Computed values

- Li2CaAg2P2 [R-3m], (10-11) surface, 7.3 Å film: r²SCAN+D4+SOC theoretical smallest valence-to-conduction band gap at the same k-point 0.537 eV
- Ir2S3 [Pbcn]: PBEsol theoretical smallest valence-to-conduction band gap at the same k-point 0.859 eV
- orthorhombic Cu2GeS2Se [Imm2], (010) facet, 5.6 Å film: HISS theoretical smallest valence-to-conduction band gap at the same k-point 1.610 eV
- monoclinic Ge2Si3 [C2/c], (110) facet, 14.0 Å film, hydrogen-capped: MS-PBEl theoretical smallest valence-to-conduction band gap at the same k-point 2.035 eV
- tetragonal K2HgSnSe4 [I-42m], (100) facet, 12.0 Å film: vdW-DF-cx theoretical smallest valence-to-conduction band gap at the same k-point 1.705 eV
- monoclinic Bi2O2Se [C2/c], (100) facet, 16.5 Å film: PBEsol theoretical smallest valence-to-conduction band gap at the same k-point 1.346 eV
- rhombohedral HgGe2S2 [R-3m], (11-20) facet, 3.6 Å film: PBEsol (remark: doubtful: the gap is so narrow that the bands may be crossed or inverted) theoretical smallest valence-to-conduction band gap at the same k-point 0.075 eV
- rhombohedral ScSbSe3 [R3m]: rVV10 theoretical smallest valence-to-conduction band gap at the same k-point 0.819 eV
- tetragonal CsNa2TaS4 [I-42m]: TM theoretical smallest valence-to-conduction band gap at the same k-point 2.666 eV
- monoclinic ScBiS3 [P2_1/m], (100) facet, 6.1 Å film: optB86b-vdW theoretical smallest valence-to-conduction band gap at the same k-point 1.796 eV
- trigonal SrAg2Te2 [P-3m1], (11-20) facet, 9.3 Å film: r2SCAN theoretical smallest valence-to-conduction band gap at the same k-point 1.687 eV
- PbSnSTe [Cm], (010) surface, 8.6 Å film: HSE06 theoretical smallest valence-to-conduction band gap at the same k-point 1.494 eV